Computed values

According to PET-OMat-S (machine-learned potential), Ti3VAl2C2 in No. 156 has a bulk modulus B of 139 GPa.